We ran PBEsol on Pb2ZnF6 [I4/mmm, #139] and found that its volume per atom is 13.7 Å3/atom.

When TiV2N [P4/nmm] is calculated with PBEsol, the bulk modulus B0 is 229 GPa.

When TiAgZn6 [P4/mmm] is calculated with PET-MAD-S 1.6 (machine-learned potential), the shear modulus (VRH average) is 38.82 GPa, the modulus of elasticity (Hill average) is 102.3 GPa, the stiffness matrix element C11 is 145.4 GPa, the stiffness matrix element C12 is 57.81 GPa, the stiffness matrix element C13 is 80.04 GPa and the stiffness matrix element C33 is 116.0 GPa.

We ran SevenNet-l3i5 (machine-learned potential) on In6AlAs6P [R3m, #160] (remark: without LO-TO splitting) and found that its maximum zone-center phonon frequency (no LO-TO splitting) is 409 1/cm.